Computed values

Fe₇Ga₅Al₁₉ (112̄3) [R3̄] (without spin polarization) was studied in DFT-r2SCAN (remark: perhaps lowered by a distortion), where its surface energy γ equals 1.6 J m⁻².
Within r²SCAN+rVV10, wurtzite beryllium sulfide (213̄0) is found to have a surface energy γ of 0.8 J m⁻².
Within r²SCAN+rVV10, CsCuScTe₃ (130) [Cmcm] is found to have a surface energy γ of 0.4 J m⁻².
MgAl₂SiAs₄ (110) [Pmn2₁] was studied in DFT-r2SCAN, where its surface energy γ equals 0.7 J m⁻².
Ta₅W₂Mo₂B₂ (150) [Cmmm] was studied in DFT-r2SCAN, where its surface energy γ equals 3.5 J m⁻².
Within r²SCAN+D4, the (10-14) surface of W6Mo [R-3m] is found to have a surface energy γ of 4.0 J m⁻².
HfTaAs₂ (112̄3) [P6̄m2] was studied in r²SCAN+rVV10, where its surface energy γ equals 2.0 J m⁻².
Ni₃Si₂ (100) [Cmcm] (without spin polarization) was studied in DFT-r2SCAN, where its surface energy γ equals 1.8 J m⁻².